Simulation summary

Calculations on wurtzite-type AlN with ytterbium substituted on 25% of the cation sites (stress-free, one quasi-random Al36Yb12N48 cell) with LDA (remark: not checked against measurements) yield an a-axis lattice constant of 3.247 Å and a lattice constant c of 5.036 Å.
Calculations on the reaction Mg(C5H5)2(g) + H* → MgC5H5* + C5H6(g) (exchange with a surface group; the molecule's C atom bonds to the surface group's H atom, and the rest of the molecule stays on the surface) at a surface N atom on H-terminated AlN(000-1) (H on three top atoms in four, 1.00 nm² cell) with rev-vdW-DF2//r2SCAN+rVV10 (remark: not checked against measurements; crowded by its periodic images) yield a transition-state energy relative to an intermediate of 1.34 eV, a TS energy vs. separated reactants of 0.45 eV and an Ea,rev (from an intermediate) of 0.61 eV.
Calculations on [Cu(C₃H₆NO₂)(H₂O)₄]⁺(aq) (octahedral, doublet, ligand bound by 1 amine N and 1 carboxyl O; ligand, in any protonation state: β-alaninate) with ωB97M-V/SMD//B3LYP-D4 with no outer waters yield a Cu charge in Knizia's intrinsic atomic orbital scheme of 1.39 e, an intrinsic atomic orbital charge on the β-alaninate ligand of -0.65 e, a mean IAO partial charge on the H₂O ligands of 0.06 e, a most positive IAO partial charge among the hydrogen atoms of 0.436 e and an electron spin population at the copper centre of 0.74.
With r2SCAN-D4//ωB97X-D3(BJ), we obtain for F⁺ fragment ion production via e⁻ + SnF₃(NH₂) → SnF₂(NH₂) + F⁺ + 2e⁻ in the gas phase (remark: not checked against measurements) a thermochemical threshold Eth(0 K) of 22.04 eV.